First-principles data

binary-encounter-Bethe (BEB) theory on Hartree-Fock orbitals with an ωB97M-V threshold predicts that gaseous Te(NCO)2 (name: bis(isocyanato)tellurium) (remark: not checked against measurements) has a Maxwellian electron-impact ionization rate coefficient at Te = 2 eV of 3.8e-16 m³/s, a Maxwellian electron-impact ionization rate coefficient at Te = 3 eV of 2.6e-15 m³/s, a Maxwellian electron-impact ionization rate coefficient at Te = 5 eV of 1.5e-14 m³/s and a Maxwellian electron-impact ionization rate coefficient at Te = 10 eV of 7.8e-14 m³/s.
binary-encounter-Bethe (BEB) theory on Hartree-Fock orbitals with an ωB97M-V threshold predicts that gaseous CoFCl2 (name: dichlorofluorocobalt) (remark: not checked against measurements; Hartree-Fock's electronic state may differ from DFT's) has a Maxwellian electron-impact ionization rate coefficient at Te = 2 eV of 7.9e-17 m³/s, a Maxwellian electron-impact ionization rate coefficient at Te = 3 eV of 9.6e-16 m³/s, a Maxwellian electron-impact ionization rate coefficient at Te = 5 eV of 8.4e-15 m³/s and a Maxwellian electron-impact ionization rate coefficient at Te = 10 eV of 5.3e-14 m³/s.
binary-encounter-Bethe (BEB) theory on Hartree-Fock orbitals with an ωB97M-V threshold gives gaseous GaMe3(PMe3) (name: trimethyl(trimethylphosphine)gallium) (remark: not checked against measurements) a Maxwellian electron-impact ionization rate coefficient at Te = 2 eV of 8.2e-16 m³/s, a Maxwellian electron-impact ionization rate coefficient at Te = 3 eV of 5.7e-15 m³/s, a Maxwellian electron-impact ionization rate coefficient at Te = 5 eV of 3.4e-14 m³/s and a Maxwellian electron-impact ionization rate coefficient at Te = 10 eV of 1.7e-13 m³/s.
binary-encounter-Bethe (BEB) theory on Hartree-Fock orbitals with an ωB97M-V threshold gives gaseous Mg(NH2)(OtBu) (name: amido(tert-butoxo)magnesium) (remark: not checked against measurements) a Maxwellian electron-impact ionization rate coefficient at Te = 2 eV of 4.2e-16 m³/s, a Maxwellian electron-impact ionization rate coefficient at Te = 3 eV of 3.3e-15 m³/s, a Maxwellian electron-impact ionization rate coefficient at Te = 5 eV of 2.2e-14 m³/s and a Maxwellian electron-impact ionization rate coefficient at Te = 10 eV of 1.2e-13 m³/s.
binary-encounter-Bethe (BEB) theory on Hartree-Fock orbitals with an ωB97M-V threshold gives gaseous Ta(NMe2)5 (name: pentakis(dimethylamido)tantalum (PDMAT)) (remark: not checked against measurements; Hartree-Fock's electronic state may differ from DFT's) a Maxwellian electron-impact ionization rate coefficient at Te = 2 eV of 1.5e-15 m³/s, a Maxwellian electron-impact ionization rate coefficient at Te = 3 eV of 9.8e-15 m³/s, a Maxwellian electron-impact ionization rate coefficient at Te = 5 eV of 5.7e-14 m³/s and a Maxwellian electron-impact ionization rate coefficient at Te = 10 eV of 2.9e-13 m³/s.
binary-encounter-Bethe (BEB) theory on Hartree-Fock orbitals with an ωB97M-V threshold gives gaseous PF5 (name: phosphorus pentafluoride) (remark: not checked against measurements; its ionization threshold is unsure) a Maxwellian electron-impact ionization rate coefficient at Te = 2 eV of 6.2e-18 m³/s, a Maxwellian electron-impact ionization rate coefficient at Te = 3 eV of 1.3e-16 m³/s, a Maxwellian electron-impact ionization rate coefficient at Te = 5 eV of 2e-15 m³/s and a Maxwellian electron-impact ionization rate coefficient at Te = 10 eV of 2.1e-14 m³/s.
binary-encounter-Bethe (BEB) theory on Hartree-Fock orbitals with an ωB97M-V threshold gives gaseous CaCl2 (name: calcium dichloride) (remark: not checked against measurements) a Maxwellian electron-impact ionization rate coefficient at Te = 2 eV of 3.2e-16 m³/s, a Maxwellian electron-impact ionization rate coefficient at Te = 3 eV of 2.8e-15 m³/s, a Maxwellian electron-impact ionization rate coefficient at Te = 5 eV of 1.8e-14 m³/s and a Maxwellian electron-impact ionization rate coefficient at Te = 10 eV of 8.4e-14 m³/s.
binary-encounter-Bethe (BEB) theory on Hartree-Fock orbitals with an ωB97M-V threshold gives gaseous SnCl4(NCMe) (name: (acetonitrile)tetrachlorotin) (remark: not checked against measurements) a Maxwellian electron-impact ionization rate coefficient at Te = 2 eV of 3.3e-16 m³/s, a Maxwellian electron-impact ionization rate coefficient at Te = 3 eV of 3.4e-15 m³/s, a Maxwellian electron-impact ionization rate coefficient at Te = 5 eV of 2.5e-14 m³/s and a Maxwellian electron-impact ionization rate coefficient at Te = 10 eV of 1.4e-13 m³/s.
binary-encounter-Bethe (BEB) theory on Hartree-Fock orbitals with an ωB97M-V threshold gives gaseous Co(SiH3) (name: (silyl)cobalt) (remark: not checked against measurements; Hartree-Fock's electronic state may differ from DFT's) a Maxwellian electron-impact ionization rate coefficient at Te = 2 eV of 5.6e-16 m³/s, a Maxwellian electron-impact ionization rate coefficient at Te = 3 eV of 3.4e-15 m³/s, a Maxwellian electron-impact ionization rate coefficient at Te = 5 eV of 1.7e-14 m³/s and a Maxwellian electron-impact ionization rate coefficient at Te = 10 eV of 7.2e-14 m³/s.
binary-encounter-Bethe (BEB) theory on Hartree-Fock orbitals with an ωB97M-V threshold gives gaseous OF2 (name: oxygen difluoride) (remark: not checked against measurements) a Maxwellian electron-impact ionization rate coefficient at Te = 2 eV of 8.5e-18 m³/s, a Maxwellian electron-impact ionization rate coefficient at Te = 3 eV of 1.2e-16 m³/s, a Maxwellian electron-impact ionization rate coefficient at Te = 5 eV of 1.4e-15 m³/s and a Maxwellian electron-impact ionization rate coefficient at Te = 10 eV of 1.2e-14 m³/s.
binary-encounter-Bethe (BEB) theory on Hartree-Fock orbitals with an ωB97M-V threshold predicts that gaseous GeMe2Br (name: bromodimethylgermanium) (remark: not checked against measurements) has a Maxwellian electron-impact ionization rate coefficient at Te = 2 eV of 5.7e-16 m³/s, a Maxwellian electron-impact ionization rate coefficient at Te = 3 eV of 3.8e-15 m³/s, a Maxwellian electron-impact ionization rate coefficient at Te = 5 eV of 2.2e-14 m³/s and a Maxwellian electron-impact ionization rate coefficient at Te = 10 eV of 1e-13 m³/s.
binary-encounter-Bethe (BEB) theory on Hartree-Fock orbitals with an ωB97M-V threshold predicts that gaseous SiOBr2 (name: dibromooxosilicon) (remark: not checked against measurements) has a Maxwellian electron-impact ionization rate coefficient at Te = 2 eV of 1.7e-16 m³/s, a Maxwellian electron-impact ionization rate coefficient at Te = 3 eV of 1.7e-15 m³/s, a Maxwellian electron-impact ionization rate coefficient at Te = 5 eV of 1.3e-14 m³/s and a Maxwellian electron-impact ionization rate coefficient at Te = 10 eV of 7.4e-14 m³/s.